Computed values

Task: estimate the rev-vdW-DF2//r2SCAN+rVV10 result for tricarbonyl(2,3-dimethylbutadiene)ruthenium adsorbed on a full inhibitor layer of butylphosphonic acid (bound by BuPO3H2 → PC4H10O3* + ½ H2; 5.7 per nm²), less one molecule per cell, on Ru (0001), bare (simulation cell cross-section 1.57 nm²) (remark: not checked against measurements; the reference layer relaxed to a lower form).
Answer: molecular adsorption energy, E(surface + molecule) − E(surface) − E(molecule) -0.36 eV

Task: estimate the HSE06-D3(BJ)//r2SCAN+rVV10 result for butanethiol adsorbed on Cu2O(100) with 5.6 bridging OH per nm² (a model of copper's native oxide) (1.43 nm² cell) (remark: not checked against measurements).
Answer: molecular adsorption energy, E(surface + molecule) − E(surface) − E(molecule) -0.86 eV

Task: estimate the optB88-vdW//r2SCAN+rVV10 result for trimethylamine adsorbed on clean (100)-oriented TiN surface (simulation cell cross-section 1.16 nm²) (remark: not checked against measurements).
Answer: molecular adsorption energy, E(surface + molecule) − E(surface) − E(molecule) -1.09 eV

Q: What does r2SCAN+rVV10 give for ZrCl4 adsorbed on a full inhibitor layer of aniline (bound by aniline → C6H6N* + ½ H2; 2.0 per nm²), less one molecule per cell, on W (110), bare (simulation cell cross-section 1.48 nm²) (remark: not checked against measurements)?
A: The molecular adsorption energy, E(surface + molecule) − E(surface) − E(molecule) is -3.83 eV.

Q: What does rev-vdW-DF2//r2SCAN+rVV10 give for MoO2Cl2 adsorbed on a full inhibitor layer of acetic acid (bound by AcOH + OH* → C2H3O2* + H2O; 4.5 per nm²), less one molecule per cell, on m-ZrO₂(1̄11) hydroxylated with 4.5 bridging OH nm⁻² (simulation cell cross-section 1.33 nm²) (remark: not checked against measurements; includes a rearrangement of the surface)?
A: The molecular adsorption energy, E(surface + molecule) − E(surface) − E(molecule) is -1.66 eV.

Q: What does r2SCAN+rVV10 give for MoOF4 adsorbed on a full inhibitor layer of acetic acid (bound by AcOH + NH2* → C2H3O2* + NH3; 4.3 per nm²) on a-Si₃N₄ with 4.3 NH₂/nm² and 4.3 NH/nm² (simulation cell cross-section 1.16 nm²) (remark: not checked against measurements; one patch of a glass that a learned potential made; the slab has a lower form)?
A: The molecular adsorption energy, E(surface + molecule) − E(surface) − E(molecule) is -1.27 eV.

Task: estimate the optB88-vdW//r2SCAN+rVV10 result for ethanethiol adsorbed on Mo (110), bare (simulation cell cross-section 1.12 nm²) (remark: not checked against measurements).
Answer: molecular adsorption energy, E(surface + molecule) − E(surface) − E(molecule) -1.69 eV

Task: estimate the HSE06-D3(BJ)//r2SCAN+rVV10 result for MoOCl4 adsorbed on a full inhibitor layer of ethanol (bound by EtOH + OH* → C2H5O* + H2O; 3.4 per nm²) on a-SiO₂ with a surface OH coverage of 4.1 per nm² (simulation cell cross-section 1.45 nm²) (remark: not checked against measurements; one patch of a glass that a learned potential made; the slab has a lower form).
Answer: molecular adsorption energy, E(surface + molecule) − E(surface) − E(molecule) -0.79 eV

Task: estimate the rev-vdW-DF2//r2SCAN+rVV10 result for methoxo(methyl)bis(methylcyclopentadienyl)hafnium adsorbed on a full inhibitor layer of trimethoxy(propyl)silane (bound by Si(nPr)(OMe)3 + H* → SiC5H13O2* + CH4O; 2.5 per nm²) on a-HfO₂ with a surface OH coverage of 6.7 per nm² (simulation cell cross-section 1.19 nm²) (remark: not checked against measurements; one patch of a glass that a learned potential made).
Answer: molecular adsorption energy, E(surface + molecule) − E(surface) − E(molecule) -0.72 eV

Task: estimate the ωB97M-V//r2SCAN+rVV10 result for TiCl4 adsorbed on a-Al₂O₃ with a surface OH coverage of 7.2 per nm² (simulation cell cross-section 1.11 nm²) (remark: not checked against measurements; one patch of a glass that a learned potential made; the slab has a lower form).
Answer: molecular adsorption energy, E(surface + molecule) − E(surface) − E(molecule) -1.71 eV

Q: What does r2SCAN+rVV10 give for butanethiol adsorbed on Pt (111), bare (simulation cell cross-section 1.07 nm²) (remark: its electronic state is in doubt)?
A: The molecular adsorption energy, E(surface + molecule) − E(surface) − E(molecule) is -1.99 eV.

Task: estimate the rev-vdW-DF2//r2SCAN+rVV10 result for RuO4 adsorbed on amorphous MoO3 with 4.1 OH per nm² (a model of molybdenum's native oxide) (1.46 nm² cell) (remark: not checked against measurements; one patch of a glass that a learned potential made).
Answer: molecular adsorption energy, E(surface + molecule) − E(surface) − E(molecule) -0.35 eV

Q: What does rev-vdW-DF2//r2SCAN+rVV10 give for bis(ethylcyclopentadienyl)ruthenium adsorbed on a full inhibitor layer of iodoethane (bound by EtI → C2H5* + I*; 2.7 per nm²) on bare Cu(111) (1.48 nm² cell) (remark: not checked against measurements)?
A: The molecular adsorption energy, E(surface + molecule) − E(surface) − E(molecule) is -0.65 eV.

Q: What does HSE06-D3(BJ)//r2SCAN+rVV10 give for H2O adsorbed on a full inhibitor layer of butanethiol (bound by BuSH + OH* → C4H9S* + H2O; 3.1 per nm²) on a-Ta₂O₅ with a surface OH coverage of 4.7 per nm² (simulation cell cross-section 1.27 nm²) (remark: r2SCAN+rVV10 missed its lab check on layers' densities and losses; one patch of a glass that a learned potential made; the slab has a lower form)?
A: The molecular adsorption energy, E(surface + molecule) − E(surface) − E(molecule) is -0.78 eV.

Q: What does optB88-vdW//r2SCAN+rVV10 give for MoO2Cl2 adsorbed on a full inhibitor layer of (dimethylamino)trimethylsilane (bound by SiMe3(NMe2) + H* → SiC3H9* + C2H7N; 3.4 per nm²) on a-InGaZnO₄ with a surface OH coverage of 6.9 per nm² (simulation cell cross-section 1.16 nm²) (remark: not checked against measurements; one patch of a glass that a learned potential made; the slab has a lower form)?
A: The molecular adsorption energy, E(surface + molecule) − E(surface) − E(molecule) is -0.41 eV.

Q: What does optB88-vdW//r2SCAN+rVV10 give for tetrakis(dimethylamido)hafnium adsorbed on a full inhibitor layer of butanethiol (bound by BuSH + OH* → C4H9S* + H2O; 2.7 per nm²) on a-TiO₂ with a surface OH coverage of 4.1 per nm² (simulation cell cross-section 1.46 nm²) (remark: not checked against measurements; one patch of a glass that a learned potential made)?
A: The molecular adsorption energy, E(surface + molecule) − E(surface) − E(molecule) is -2.02 eV.